Computed values

Compound & Space group & Case & Method & Principal ¹⁷O hyperfine value (smallest in size) [MHz] & Principal ¹⁷O hyperfine value (middle in size) [MHz] & Principal ¹⁷O hyperfine value (largest in size) [MHz] & Core-polarization part of the isotropic ¹⁷O hyperfine coupling [MHz] \\
\hline
monoclinic HfO2 & P21/c & Sn on Hf's site next to interstitial O, charge +1, spin 1/2, about C1 symmetry, nucleus: O with 1 Sn at 2.05 Å and 2 Hf at 2.07 to 2.15 Å, 3.3 Å from the atom with the most spin & HSE06 hybrid DFT & -1.71 & -1.90 & -8.34 & 1.62 \\
α-Al2O3 & R-3c & Ca on Al's site next to La on Al's site, charge 0, spin 1/2, about C1 symmetry, nucleus: O with 4 Al at 1.85 to 1.99 Å, 2.58 Å from the atom with the most spin & HSE06 hybrid DFT & 1.08 & 1.12 & -10.4 & 2.96 \\
monoclinic ZrO2 & P21/c & Ga on Zr's site next to N on O's site, charge +3, spin 1/2, on the O site with 3 Zr at a mean 2.09 Å, about C1 symmetry, nucleus: O with 1 Ga at 1.91 Å and 3 Zr at 2.21 to 2.29 Å, 2.72 Å from the atom with the most spin & HSE06 hybrid DFT & 0.00 & 0.17 & -7.04 & 1.73 \\